In impurity in NiSi (Pnma) (rich limits set by the pure elements or spontaneous vacancies, ignoring other compounds) was studied in r2SCAN (remark: this method missed its lab check; this route is in doubt), where its equilibrium activation energy Q for diffusion via Si vacancies in the Ni-rich limit, measured from its lowest-energy site equals 1.99 eV and its activation energy for Si-vacancy-mediated diffusion at equilibrium under Si-rich conditions, referenced to the most stable site equals 2.94 eV.

Pt impurity in TaSi₂ (P6₂22) (rich limits set by the pure elements or spontaneous vacancies, ignoring other compounds) was studied in r2SCAN (remark: this method missed its lab check), where its equilibrium activation energy Q for diffusion via Si vacancies in the Ta-rich limit, measured from its lowest-energy site equals 2.11 eV and its activation energy for Si-vacancy-mediated diffusion at equilibrium under Si-rich conditions, referenced to the most stable site equals 2.80 eV.